According to r²SCAN+rVV10, GeKS4Sc in P21/m, monoclinic has a minimum Ge–S interatomic distance of 2.17 angstrom, a minimum Sc–S interatomic distance of 2.56 angstrom and a minimum K–S interatomic distance of 3.02 angstrom.
At the r2SCAN level, Li2Na4O5Sn in I4mm, tetragonal shows a minimum Li–O interatomic distance of 1.97 angstrom, a minimum Sn–O interatomic distance of 1.97 angstrom and a minimum Na–O interatomic distance of 2.27 angstrom.
According to r²SCAN+rVV10, CsORb2 in C2/c, monoclinic has a minimum Rb–O interatomic distance of 2.73 angstrom and a minimum Cs–O interatomic distance of 2.98 angstrom.
At the r²SCAN+rVV10 level, BaLaPd2Sb2 in P-3m1 shows a minimum Pd–Sb interatomic distance of 2.65 angstrom, a minimum La–Pd interatomic distance of 3.34 angstrom and a minimum Ba–Sb interatomic distance of 3.58 angstrom.
At the r2SCAN level, GeLa4Ru in C2/c, monoclinic shows a minimum La–Ru interatomic distance of 2.74 angstrom and a minimum La–Ge interatomic distance of 3.16 angstrom.
At the r²SCAN+U+rVV10 level, F19MgO5V6 in P1, triclinic shows a minimum V–O interatomic distance of 1.60 angstrom, a minimum V–F interatomic distance of 1.70 angstrom and a minimum Mg–F interatomic distance of 1.86 angstrom.
According to r²SCAN+U, O8P2PuSr in C2/m, monoclinic has a minimum P–O interatomic distance of 1.50 angstrom, a minimum Pu–O interatomic distance of 2.21 angstrom and a minimum Sr–O interatomic distance of 2.54 angstrom.
According to r²SCAN+U, FMn4O7 in C2, monoclinic has a minimum Mn–O interatomic distance of 1.83 angstrom and a minimum Mn–F interatomic distance of 1.93 angstrom.